Computed values

antimonselite (antimony triselenide), substitutional Ca impurity at the Sb site, Wyckoff 4c, CN = 6 (Se), d$_{avg}$ = 2.95 Å / HSE06 / nearest-neighbour Ca–Se distance, charge state +1: 2.93 Å / off-center displacement of Ca (charge state +1): 0.68 Å / nearest-neighbour Ca–Se distance, charge state -1: 2.92 Å / off-center displacement of Ca (charge state -1): 0.32 Å